First-principles data

Compound	Case	Theory	Remark	Core-level Cu 2p3/2 binding energy (from the Fermi level, calibrated to one measured line) [eV]	Core-level Cu 2p3/2 binding-energy shift (relative to the substrate's own line) [eV]	Initial-state part of the Cu 2p3/2 shift (relative to the substrate's own line) [eV]	Final-state (screening) part of the Cu 2p3/2 shift (relative to the substrate's own line) [eV]
pristine copper (110) substrate	surface Cu atom (bonded to 7 Cu, and to Cl and Mo of the adsorbate; level with the adsorbate-free surface's top heavy atom) beside the adsorbed product of the step MoO2Cl2 → MoO2Cl* + Cl*, coverage 0.93 per nm²	r2SCAN ΔSCF on r2SCAN+rVV10 geometries	its lab check passed, but had no case like this; not fully relaxed in its magnetic state; the product may have lower forms	932.74	-0.06	-0.09	0.03